| formula | space group | theory | result |
|---|---|---|---|
| tetragonal Sn5IrCa | No. 123 | r2SCAN | energy of formation -0.27 eV per atom |
| monoclinic C14H19NO2 | No. 4 | r²SCAN+rVV10 | volume 8.7 Å³ per atom |
| tetragonal PdTiHf | No. 107 | r2SCAN | absorption of a small sphere in water (400 to 700 nm) 14 μm²/μm³; absorption of a small sphere in water (700 to 1350 nm) 3.9 μm²/μm³ |
| monoclinic AuCuSe3S | No. 11 | r2SCAN | bulk over shear modulus 1.64; longitudinal sound speed 3.30 km/s; transverse sound speed 1.91 km/s; mean sound speed 2.12 km/s; Debye temperature 227 K; minimum lattice thermal conductivity 0.51 W/(m K) |